| crystal | space group | method | cell volume per atom [Å3/atom] |
|---|---|---|---|
| GeAsP | Pmc2$_1$ | optB86b-vdW | 23.6 |